SiO2(101) (α-cristobalite, 4.9 F/nm²), etch step (*O)3SiF + H(g) → (*O)2SiHF + *O• (H• breaking the Si-O back bond, from the Si side), 1.63 nm² surface cell
functional: HSE06-D3(BJ)//r2SCAN+rVV10
remark: not checked against measurements
adsorption energy of the pre-reaction complex (negative if exothermic): -0.04 eV

clean Ge(111) 2×2 surface with Ge adatoms, reaction GeH3C4H9(g) → GeH2C4H9* + H* (dissociative adsorption; GeH2C4H9 goes to the Ge adatom and H to the Ge rest atom) at an adatom and the nearest rest atom (bare Ge and bare Ge), 1.66 nm² surface cell
functional: RPBE//r2SCAN+rVV10
remark: not checked against measurements
precursor-state adsorption energy before reaction (negative = bound): 0.33 eV
energy of reaction, from isolated reactants to product: -0.32 eV